According to r²SCAN, intermetallic Sc$_{6}$AlSn$_{2}$ (P$\bar{6}$2m, #189) has a magnetic moment of 0.6 μ_B/atom. According to r²SCAN+U, lanthanum cobalt oxide (La$_{3}$CoO$_{6}$) (Cmc2$_{1}$, #36) has a magnetic moment of 0.4 μ_B/atom. At the r²SCAN+rVV10 level, FrCeZnTe₃ (Cmcm, No. 63) shows a magnetic moment of 0.0 μ_B/atom. According to r²SCAN, Sc2MgFe (P4/mmm) has a magnetic moment of 0.2 μ_B/atom. At the r²SCAN level, intermetallic MnRu$_{6}$Ga$_{5}$ (Cmmm, #65) shows a magnetic moment of 0.0 μ_B/atom. At the r²SCAN level, gadolinium iron cobalt silicide (GdFeCoSi$_{2}$) (I$\bar{4}$m2, #119) shows a magnetic moment of 1.4 μ_B/atom. According to r²SCAN, intermetallic RhPtCu (P3m1, #156) has a magnetic moment of 0.2 μ_B/atom. At the r²SCAN level, yttrium manganese ruthenium phosphide (YMnRuP$_{2}$) (I$\bar{4}$m2, #119) shows a magnetic moment of 0.0 μ_B/atom. According to r²SCAN+rVV10, Cu2VSe4 (P-42m) has a magnetic moment of 0.0 μ_B/atom. According to r²SCAN, Y2MnPt3Si4 (P-4m2) has a magnetic moment of 0.0 μ_B/atom. At the r²SCAN level, Na$_{3}$Sr(BO$_{3}$)$_{2}$ (P$\bar{3}$m1, #164) shows a magnetic moment of 0.1 μ_B/atom. At the r²SCAN+U level, rubidium barium chromium fluoride (RbBaCrF$_{6}$) (Imma, #74) shows a magnetic moment of 0.3 μ_B/atom.